First-principles data

With r2SCAN+D3(BJ), we obtain for N substituting for O in HfZr3O (R-3m) (1 in 7) a substitution energy of 1.83 eV.
With PBEsol, we obtain for Cd substituting for Au in Pt3Au (C2/m) (1 in 9) a substitution energy of -0.90 eV.
Calculations on a Fe_{Mo} center in hexagonal MoW2Se2Te4 (P-6m2) (1 in 4) with r2SCAN+rVV10 yield a substitution energy of 2.43 eV.
Calculations on a Cd_{Al} center in tetragonal ordered In0.8Al0.2Sb (I-4) (1 in 4) with PBEsol (remark: doubtful) yield a substitution energy of 0.51 eV.